Calculated properties

Within PBE, tetragonal GeTiO4 (#113) is found to have an a of 4.551 Å, a c of 5.931 Å, a crystallographic density D_x of 4.988 g/cm³, a mean NN distance of 1.923 Å, a shortest bond length from O to its first coordination sphere of 1.909 Å and a maximum distance from O to its first-shell neighbors of 1.986 Å.